{"formula": "amorphous InGaZnO4 quenched at 270 K/ps", "case": "O atom (bonded to 2 In and 2 Zn at 1.97 to 2.16 Å), quenched, defect-free, sample ID 4", "xc": "HSE06 on r2SCAN geometries", "remark": "such values missed their lab check; a learned potential made the glass", "¹⁷O NMR quadrupolar coupling parameter C_Q [MHz]": -1.92}